| Crystal | Symmetry | System | Method | Formation energy [eV per atom] | measured |
|---|---|---|---|---|---|
| Mn2Zn3Sb4 | Cmce | - | r2SCAN+rVV10 | -0.07 | - |
| Mo3Ge2 | Pnma, no. 62 | - | DFT-r2SCAN | 0.02 | - |
| YRhOsS5 | P-1 | - | r2SCAN+rVV10 | -1.06 | - |
| TiV2O6 | Pnnm, no. 58 | - | r2SCAN+U | -2.73 | - |
| CuSn2Bi3 | P3, no. 143 | - | r2SCAN+rVV10 | 0.04 | - |
| Mo2O5 | Cccm | - | r2SCAN+U | -1.89 | - |
| ReNBr | Pmmn, no. 59 | - | r2SCAN+rVV10 | 0.00 | - |
| MgNiCr4S8 | I-4m2, no. 119 | - | DFT-r2SCAN | -1.05 | - |
| Li5BiO | Cmme, no. 67 | - | DFT-r2SCAN | -1.17 | - |
| Ca2CoO4 | Pnma, no. 62 | - | DFT-r2SCAN | -2.31 | - |
| BaMn2OSe2 | P4/mmm, no. 123 | - | DFT-r2SCAN | -1.71 | - |
| ZnP | Pbca, no. 61 | spin polarisation off | r2SCAN+rVV10 | -0.25 | - |
| Sr2CoO3Cl | Cmme, no. 67 | - | r2SCAN+U+rVV10 | -2.43 | - |
| zirconyl oxalate (ZrO(C2O4)) | Cccm, no. 66 | - | r2SCAN+rVV10 | -2.10 | - |
| CaMgBe4P4 | P2/m, no. 10 | - | DFT-r2SCAN | -0.71 | - |
| 1T'-tantalum ditelluride | - | spin polarisation off | r2SCAN+rVV10 | -0.43 | - |
| Fe2PdSn | Cmcm | - | DFT-r2SCAN | -0.07 | - |
| Sr2PbSn | Amm2, no. 38 | - | DFT-r2SCAN | -0.75 | - |
| Y2TiN2 | P21/m | - | DFT-r2SCAN | -1.46 | - |
| CuHf2O5 | Pc, no. 7 | - | DFT-r2SCAN | -2.99 | - |
| Ag3Ge2 | Cmcm, no. 63 | - | DFT-r2SCAN | 0.12 | - |
| LiYO2 | Pnma, no. 62 | - | DFT-r2SCAN | -3.17 | - |
| silver orthovanadate (Ag3VO4) | Cc, no. 9 | - | HSEsol | -1.11 | - |
| Hf4MnAlB4 | P-6m2, no. 187 | - | DFT-r2SCAN | -0.68 | - |
| Cr2SiBi | C2/m, no. 12 | - | r2SCAN+rVV10 | -0.05 | - |
| trititanium pentoxide (Ti3O5) | P21/c, no. 14 | - | r2SCAN+U | -3.21 | Ti3O5 (C2/m): formation enthalpy -584 kcal/mol (298 K) |
| Pd2SnRuTe6 | Pm | - | r2SCAN+rVV10 | -0.34 | - |
| ScMo2Re2C4 | P-3m1, no. 164 | - | DFT-r2SCAN | -0.25 | - |
| MgNiFeRuO6 | R3 | - | DFT-HSE06 | -1.62 | - |
| SrPbSb2O8 | P-1, no. 2 | - | DFT-r2SCAN | -1.69 | - |
| Gd3In5O12 | P-3m1, no. 164 | - | DFT-r2SCAN | -2.51 | - |
| FeNiB | Fmmm | - | DFT-r2SCAN | -0.21 | - |